First-principles data

formula & system & method & remark & reaction energy from total electronic energies [eV] & thermodynamic driving force as ΔG of reaction at 200 °C, each gas at 1 bar [eV] & thermodynamic driving force as ΔG of reaction at 300 °C, each gas at 1 bar [eV] & thermodynamic driving force as ΔG of reaction at 400 °C, each gas at 1 bar [eV] \\
\hline
reaction Cu(acac)2(g) + HCHO(g) → Cu(s) + 2 CH3CCH(g) + 2 CH2CO(g) + CO(g) + 2 H2O(g) & acac: acetylacetonate & optB88-vdW//rev-vdW-DF2 & this method missed its lab check, putting depositions too far uphill & 5.95 & 1.56 & 0.74 & -0.08 \\
the reaction 22 TiSi(s) + Ti(N(CH3)2)4(g) → 11 TiSi2(s) + 8 TiC(s) + 4 TiN(s) + 12 H2(g) & - & rev-vdW-DF2 & this method missed its lab check, putting depositions too far uphill & -8.99 & -17.62 & -18.85 & -20.09 \\
the reaction 5 MoO2Cl2(g) + 3 SiCl4(g) + 21 H2(g) → Mo5Si3(s) + 22 HCl(g) + 10 H2O(g) & - & rev-vdW-DF2 & this method missed its lab check, putting depositions too far uphill & 8.35 & 7.07 & 6.41 & 5.80 \\
the reaction CoCp(CO)2(g) + 5 NH3(g) → Co(s) + 5 HCN(g) + 2 CO(g) + 15/2 H2(g) & - & r²SCAN+rVV10//rev-vdW-DF2 & this method missed its lab check, putting depositions too far uphill & 12.85 & 5.48 & 4.33 & 3.17 \\
the reaction 21/2 [AlH(CH3)2]2(g) + 3 [CuI]3(g) → Cu9Al4(s) + 8 Al(CH3)3(g) + 9 Al(CH3)2I(g) + 21/2 H2(g) & - & RPBE//rev-vdW-DF2 & this method missed its lab check, putting depositions too far uphill & -3.35 & -13.40 & -15.33 & -17.27 \\
reaction 5 Ti(N(CH₃)₂)4(g) + 4 SiCl₄(g) → Ti₅Si₄(s) + 20 CH₃NCH₂(g) + 2 H₂(g) + 16 HCl(g) & - & RPBE//rev-vdW-DF2 & this method missed its lab check, putting depositions too far uphill & 31.80 & 8.40 & 4.22 & 0.02 \\
the reaction TiCpCl3(g) → 1/4 TiC(s) + 7/2 C(s) + 3/4 TiCl4(g) + 5/4 CH4(g) & - & RPBE//rev-vdW-DF2 & this method missed its lab check, putting depositions too far uphill & -1.19 & -1.77 & -1.87 & -1.96 \\
reaction Co(tmeda)Cl2(g) + 3 SiH2I2(g) → CoSi2(s) + tmeda(g) + SiCl2(g) + 3 H2(g) + 3 I2(g) & tmeda: tetramethylethylenediamine & rev-vdW-DF2 & this method missed its lab check, putting depositions too far uphill & 2.66 & 0.26 & -0.18 & -0.62 \\
reaction TiCpCl3(g) + 7 SiH3Cl(g) → TiSi2(s) + CpH(g) + 5 SiCl2(g) + 10 H2(g) & - & r²SCAN+rVV10//rev-vdW-DF2 & this method missed its lab check, putting depositions too far uphill & 9.12 & 3.87 & 2.89 & 1.91 \\
reaction 2 NiCp2(g) + 3 Al(C2H5)3(g) → Ni2Al3(s) + 4 CpH(g) + 9 C2H4(g) + 5/2 H2(g) & - & RPBE//rev-vdW-DF2 & this method missed its lab check, putting depositions too far uphill & 2.06 & -5.44 & -6.80 & -8.14 \\
reaction 2 MoCl5(g) + 10/3 NH3(g) → Mo2N(s) + 7/6 N2(g) + 10 HCl(g) & - & r²SCAN+rVV10//rev-vdW-DF2 & this method missed its lab check, putting depositions too far uphill & 3.75 & -0.74 & -1.46 & -2.20 \\
the reaction TiI4(g) + 7/3 SiH3CH3(g) → TiSi(s) + 4/3 SiI3CH3(g) + 3 H2(g) + CH4(g) & - & RPBE//rev-vdW-DF2 & this method missed its lab check, putting depositions too far uphill & 0.01 & -0.84 & -1.00 & -1.18 \\
the reaction MoO2(acac)2(g) + 4 HCOOH(g) → Mo(s) + 11 HCHO(g) + 3 CO(g) & acac: acetylacetonate & optB88-vdW//rev-vdW-DF2 & this method missed its lab check, putting depositions too far uphill & 15.53 & 7.52 & 6.09 & 4.67 \\
reaction ZrCpCl3(g) + 7/2 [AlI3]2(g) + 15/2 H2(g) → ZrAl3(s) + AlCp(g) + 3 AlClI2(g) + 15 HI(g) & - & RPBE//rev-vdW-DF2 & this method missed its lab check, putting depositions too far uphill & 16.83 & 11.01 & 9.94 & 8.89 \\
reaction Rh(acac)(cod)(g) + 67/4 O2(g) → Rh(s) + 13 CO2(g) + 19/2 H2O(g) & acac: acetylacetonate, cod: 1,5-cyclooctadiene & RPBE//rev-vdW-DF2 & this method missed its lab check, putting depositions too far uphill & -68.51 & -71.33 & -71.98 & -72.64 \\
reaction WO2Cl2(g) + 2/3 NH3(g) → W(s) + 1/3 N2(g) + O2(g) + 2 HCl(g) & - & rev-vdW-DF2 & this method missed its lab check, putting depositions too far uphill & 6.20 & 4.98 & 4.77 & 4.56 \\